Simulation summary

We ran DFT-PBEsol on NbPtAl (F-43m, no. 216) (compare: mixture) and found that its V_0 (PBEsol) is 18.14 Å³ per atom and its E_form at the PBEsol level is -0.660 eV per atom.

When LuCu3O6 (C2/m, no. 12) is calculated with r2SCAN+U+rVV10, the volumetric mass density is 6.96 g cm⁻³ and the energy above the lowest-energy combination of other phases is 128 meV/atom.

When Sb4Se3S3 (Pmc21, no. 26) is calculated with r2SCAN+rVV10, the shear modulus μ is 16 GPa and the elastic modulus is 42 GPa.

We ran HSE06+D3 on Cs2CdGeSe4 (I-42m, no. 121) and found that its average volume per atom is 30 Å³ per atom.

When aluminum selenide (Cc, no. 9) is calculated with r2SCAN+rVV10, the formation energy per atom is -1.0 eV per atom. In experiments on it, the formation enthalpy is -566.9 kJ/mol (monoclinic, 298.15 K).

When TaW2Mo2 (01-15) (R-3m, no. 166) is calculated with DFT-r2SCAN, the WF is 4.7 eV.

We ran r2SCAN+U on lithium cuprate (0 1 3) (Immm, no. 71) and found that its surface energy per unit area is 0.9 J m-2.

We ran r2SCAN+U, scaled to measurement on Zn4Ta2O9 (P-3c1, no. 165) (ion: Mn2+) and found that its E_em(Mn²⁺) from r²SCAN+U is 1.69 eV.

We ran r2SCAN+rVV10 on RbAgZrSeS2 (0 1 0) (Cmcm, no. 63) and found that its E_vac − E_VBM is 2.0 eV.

When BiTa8Nb7O40 (0 0 1) (Cm, no. 8) is calculated with DFT-r2SCAN, the surface energy per unit area is 0.8 J m-2.

When Zr3O3N2 (Cmcm, no. 63) is calculated with r2SCANh, the calculated band gap is 4.0 eV.

When Li2CaLa2Ta2SiO12 (I41/acd, no. 142) is calculated with DFT-r2SCAN, the shear modulus μ is 73 GPa and the elastic modulus is 182 GPa.

We ran DFT-HSE06 on Al4Ge3Sb4SiO24 (Pmm2, no. 25) and found that its bandgap calculated with spin–orbit coupling (SOC) is 4.14 eV.

When Ba6ZrO8 (Fm-3m, no. 225) is calculated with DFT-HSE06, the calculated E_g (direct) is 4.00 eV.

We ran r2SCAN with independent particles and HSE06's gap, where absorption reaches 1 per μm on normal spinel Mg2SnO4 (Fd-3m) (gap: HSE06, wavelength: 589, thickness: 500) and found that its threshold energy hν for an absorption coefficient of 1 per micron is 3.84 eV.

When the (10-11) surface of Al2(TeO3)3 (P63/m) is calculated with r2SCAN+rVV10, the E_vac − E_VBM is 6.8 eV.

When WNiPt (1 1 0) (Imm2, no. 44) (NM calculation) is calculated with DFT-r2SCAN, the surface energy per unit area is 2.4 J m-2.

We ran DFT-HSE06 on (NH4)2Cd(NH3)2(C2O4)Cl2 (P2/c, no. 13) and found that its calculated band gap is 4.8 eV.

We ran DFT-r2SCAN on Ti8Ta4Sn5C8 (P-6m2, no. 187) and found that its shear modulus μ is 110 GPa and its elastic modulus is 271 GPa.

We ran r2SCAN+rVV10 on BaHfTeSe2 (Pnma) and found that its formation energy per atom is -1.8 eV per atom.

We ran DFT-r2SCAN on ScAl3O6 (R-3, no. 148) and found that its net magnetic moment μ is 0.0 μB/atom.

We ran DFT-r2SCAN on TiWC2 (10-10) (P63/mmc, no. 194) and found that its r²SCAN adsorption energy E_ads of molecularly adsorbed N2 is -1.15 eV.

When zirconium tungsten phosphate (Pbcn, no. 60) is calculated with DFT-HSE06, the calculated band gap is 5.3 eV.

We ran DFT-r2SCAN on the (310) surface of BaReO3 (Pm-3m) and found that its E_vac − E_VBM is 3.4 eV.

We ran DFT-r2SCAN on CsBa2LaGe4 (Pmmn) and found that its average volume per atom is 33 Å³ per atom.

We ran DFT-r2SCAN on Cu2ZnSiTe4 (1 0 0) (Pc, no. 7) (remark: may be polar) and found that its surface energy per unit area is 0.4 J m-2.

We ran DFT-r2SCAN on MgMn2O4 (I41/amd) and found that its site magnetic moment (max.) is 3.24 Bohr magnetons, its μ_0M_s is 0.00 T and its E(lowest non-FM order) − E(FM) is -70 meV per magnetic atom. As measured, MgMn2O4 (phase not stated) has a saturation moment per atom of 0.029 μB (4.2 K, approximate).

When TaW2Pd (P4/nmm) (compare: mixture) is calculated with LDA against the same mixture relaxed again, the LDA decomposition energy (compound minus competing-phase mixture) is 43 meV/atom.

When Be4PTe2I (I-42m, no. 121) is calculated with r2SCAN+rVV10, the shear modulus μ is 41 GPa and the elastic modulus is 99 GPa.

When NiAuAl (P4/nmm, no. 129) is calculated with r2SCAN+rVV10, the shear modulus μ is 32 GPa and the elastic modulus is 91 GPa.

When Sn4O7(NO3)2 (P21, no. 4) is calculated with rev-vdW-DF2, the average volume per atom is 13 Å³ per atom.

When NbSb3O8 (Pc) is calculated with DFT-r2SCAN, the hydrogenic donor ionization energy E_D is 9.9 meV, the donor Bohr radius is 19.7 Å and the static relative permittivity ε_r screening a point charge is 36.4.